Calculated properties

compound, case, functional, remark, result
"SiO2 (amorphous, OH surface density 4.1/nm²)", "etch step (*O)2SiF2 + FNO(g) → (*O)SiF3 + *ONO (FNO breaking the Si-O back bond; once the site has reacted with 1 HF), Si site with initial bond lengths Si-F 1.57, 1.58 Å and Si-O 1.60, 1.61 Å, breaking the 1.61 Å bond, 1.45 nm² cell", HSE06-D3(BJ)//r2SCAN+rVV10, "r2SCAN+rVV10 missed its lab check on barriers; a lower path may exist; one patch of a glass that a learned potential made; one site of one small amorphous model; the surface is metastable, as it has a lower form", activation barrier (from the adsorbed state) 0.58 eV; transition-state energy (relative to the separated reactants) 0.15 eV; reverse barrier 0.51 eV
amorphous HfO2 with 6.7 F per nm², "ligand transfer F* + Hhfac → hfac* + HF, which hands hfac to a top Hf atom (originally bonded to 5 F and 1 O), 1.19 nm² cell", rev-vdW-DF2//r2SCAN+rVV10, "r2SCAN+rVV10 missed its lab check on barriers; a higher saddle may lie on the way; a lower path may exist; one patch of a glass that a learned potential made; the barrier may be largely the molecule's release from another site; the surface is metastable, as it has a lower form", "activation barrier (from the adsorbed state) 0.98 eV; transition-state energy (relative to the separated reactants) -0.08 eV; reverse barrier (from the adsorbed products) 0.07 eV; overall barrier (largest rise from any state to a later one, desorption included) 0.98 eV"
H-terminated Si(111) with one H per top-layer Si atom, "etch step (*Si)3SiH + MeOH(g) → (*Si)3Si(OCH3) + H2(g) (MeOH replacing H), surface area of 1.15 nm² per cell", HSE06-D3(BJ)//r2SCAN+rVV10, r2SCAN+rVV10 missed its lab check on barriers, "activation barrier (from the adsorbed state) 1.53 eV; transition-state energy (relative to the separated reactants) 1.34 eV; reverse barrier (from the adsorbed products) 2.00 eV; overall barrier (largest rise from any state to a later one, desorption included) 1.53 eV"
Cl-terminated Si0.5Ge0.5(100)-(2×1) surface with one Cl per dimer atom, "etch step (*Si)2GeCl2 + Cl(g) → (*Si)GeCl3 + *Si• (Cl• breaking the Ge-Si back bond, from the Ge side; once the site has reacted with 1 Cl2), bonded neighbors of one Ge in the initial state: Cl (2.14 Å), Cl (2.24 Å), Si (2.37 Å), Si (2.46 Å), lateral cell area 1.22 nm²", r2SCAN+rVV10, this method missed its lab check on barriers; includes the strain of a crowded layer; its electronic state is in doubt; one random arrangement of the alloy; semilocal DFT tends to lower or remove radicals' barriers; the etchant has already bound at the start; the path was followed in a higher electronic state; the saddle may be that of another motion, activation barrier (from the start of the path) 0.10 eV
amorphous phase of Ta2O5, "reaction Ta-O + NH3 → Ta-NH2 + H-O of one molecule with one Ta-O bond, attack on Ta bonded to 6 O, cleaving one typical 2.02 Å bond to O that bridges 2 Ta at 167°", PBE0-D3(BJ) on r2SCAN+rVV10 geometries, "barely checked against measurements; a learned potential made the glass; other bonds change too; probably about 0.2 eV too low, to judge by coupled cluster on molecules; the search is unsure in glasses with a metal; includes the molecule's move from another atom, where it may react more easily; the attacked bond doesn't fully break; a higher saddle may lie on the way", activation barrier (from the molecule's lowest state beside the bond) 2.61 eV
fluorinated bixbyite In2O3(111) with 3.4 F/nm², "ligand transfer F* + BCl3 → Cl* + BFCl2, which hands Cl to a top In atom (originally bonded to 3 O and 3 F), surface area of 1.78 nm² per cell", HSE06-D3(BJ)//r2SCAN+rVV10, r2SCAN+rVV10 missed its lab check on barriers; a higher saddle may lie on the way; a lower path may exist; the barrier may be largely the molecule's release from another site, "activation barrier (from the adsorbed state) 1.49 eV; transition-state energy (relative to the separated reactants) -0.47 eV; reverse barrier (from the adsorbed products) 0.90 eV; overall barrier (largest rise from any state to a later one, desorption included) 1.53 eV"
"NH2/NH-terminated amorphous Si3N4 (4.3 NH2/nm², 4.3 NH/nm²)", "reaction ethanedithiol → C2H5S2* + H* (by S-H scission, opening one of the surface's Si-N bonds; ethanedithiol = 1,2-ethanedithiol), A = 1.16 nm² per cell", r2SCAN+rVV10, this method missed its lab check on barriers; a lower path may exist; its edge-sharing tetrahedra may be unusually reactive; one patch of a glass that a learned potential made; the slab has a lower form, activation barrier (from the adsorbed state) 0.57 eV; transition-state energy (relative to the separated reactants) -0.23 eV
amorphous Al2O3 with 7.2 OH per 100 Å² of surface, "reaction C4H12NSi* + H2O → C4H13NOSi + H* at a full inhibitor layer of bis(dimethylamino)dimethylsilane (bound by SiMe2(NMe2)2 + H* → SiC4H12N* + C2H7N; 1.8 per nm²), A = 1.11 nm² per cell", HSE06-D3(BJ)//r2SCAN+rVV10, r2SCAN+rVV10 missed its lab check on layers' densities and losses; a higher saddle may lie on the way; one patch of a glass that a learned potential made; the slab has a lower form, activation barrier (from the adsorbed state) 1.95 eV; transition-state energy (relative to the separated reactants) 1.22 eV